DFT results

1. Y2SnTe4 (C2/m): PBEsol compression modulus 32 GPa
2. Ni3Si (Pm-3m): PBEsol density of states N(E) averaged over approximately EF ± 0.2 eV 0.553 states/eV per atom, mean magnitude of the group velocity on the Fermi surface 1.511 10⁵ m/s
3. BaCaMn4Bi4 (Pm): SevenNet-l3i5 (machine-learned potential) (remark: not the ground state; doubtful: it relaxed to a cell whose proportions differ from the given one's by over 8%) compression modulus 26 GPa
4. Pt3Ti5 (No. 65), neutral Ti vacancy defect (site 1 of 3), supercell of 32 atoms, under platinum-rich conditions: HSE06 (remark: doubtful: it includes the strain energy of another functional's geometry) defect formation energy 1.33 eV
5. NbTaCAs (No. 187): r2SCAN+rVV10 density of states N(E) averaged over approximately EF ± 0.4 eV 0.320 states/eV per atom
6. Co8W (No. 139), Zn on the Co site (next to 10 Co and 2 W), 1 of 24 replaced: r²SCAN ΔE_sub 0.12 eV
7. TlKCl4 (No. 88): LDA calculated energy band gap 2.29 eV
8. Cu7Pd5 (No. 12): r²SCAN unit-cell parameter a 11.11 Å, lattice parameter b 3.720 Å, c lattice constant 8.392 Å, cell angle beta (conventional cell) 115.9 deg